compound; space group; functional; result
RbNa3Ag2As2; Pm; r2SCAN+rVV10 shifted to the HSE06 gap; "calculated offset of the absorption onset above the band gap 0.60 eV; direct absorption onset at α = 10 μm⁻¹ 1.86 eV; optical absorption coefficient for vertical transitions at a wavelength of 589 nm 22 per μm; theoretical maximum power conversion efficiency of a 0.5 μm thick solar cell from direct absorption 16.2 %"
Ba₂ScMoO₆; I4/mmm; DFT-HSE06; calculated direct band gap 1.12 eV
Ag₂SeO₄ (silver(I) selenate); I-42m; r2SCAN shifted to the HSE06 gap; "static refractive index n(0) 1.87; electronic dielectric constant 3.51; refractive index at 589 nm 1.92; optical birefringence (λ → ∞) 0.024; optical birefringence at 589 nm 0.034; direct absorption onset at α = 1 μm⁻¹ 3.11 eV"
Ni₈Al₂Sn; C2/m; DFT-r2SCAN; product of resistivity and electron mean free path along the least favourable axis 11.4 ×10⁻¹⁶ Ω m²
SrVSbO₆; P-31c; DFT-r2SCAN; splitting of the top two valence bands 0.00 eV
Sr4PdAu; C2/c; r2SCAN+rVV10; "mean Bader effective charge Q_B of Sr 1.01 e; mean Bader effective charge Q_B of Pd -2.12 e; mean Bader effective charge Q_B of Au -1.91 e"
PdIrO₄; I4₁md; DFT-r2SCAN; formation enthalpy -0.70 eV per atom
Sr₂CaTaO₆; P2₁/c; DFT-r2SCAN; "Fermi-level DOS projected onto Sr 4d orbitals (per eV per Sr atom) 0.047; Fermi-level DOS projected onto Ca 3d orbitals (per eV per Ca atom) 0.034; Fermi-level DOS projected onto Ta 5d orbitals (per eV per Ta atom) 0.012; Fermi-level DOS projected onto O 2p orbitals (per eV per O atom) 0.66"
CaMgPt₂Al; I-4m2; DFT-r2SCAN; "ħω_p (intraband, unscreened) 5.64 eV; lowest bare plasma energy over all polarisations 5.37 eV; lowest plasmon energy 9.93 eV; localized surface plasmon resonance quality factor −ε_1/ε_2 at 633 nm 0.59; percentage of solar radiation absorbed by an opaque slab 35 %; luminous transmittance of a 10 nm thick film 38 %"
Ca₂Rh₂Sb; C2/c; DFT-r2SCAN; compression modulus 79 GPa
L11 CoPt; R-3m; DFT-r2SCAN; "imaginary part of the dielectric constant due to interband transitions at 0.5 eV 64; imaginary part of the dielectric constant due to interband transitions at 0.75 eV 37; imaginary part of the dielectric constant due to interband transitions at 1 eV 31; imaginary part of the dielectric constant due to interband transitions at 1.25 eV 38; imaginary part of the dielectric constant due to interband transitions at 1.5 eV 39; imaginary part of the dielectric constant due to interband transitions at 2 eV 27"
Ca₅AuPb₄; P4/mmm; DFT-r2SCAN; "Fermi-level DOS projected onto Ca 3d orbitals (per eV per Ca atom) 0.25; Fermi-level DOS projected onto Au 5d orbitals (per eV per Au atom) 0.036; Fermi-level DOS projected onto Pb 6s orbitals (per eV per Pb atom) 0.043; Fermi-level DOS projected onto Pb 6p orbitals (per eV per Pb atom) 0.43"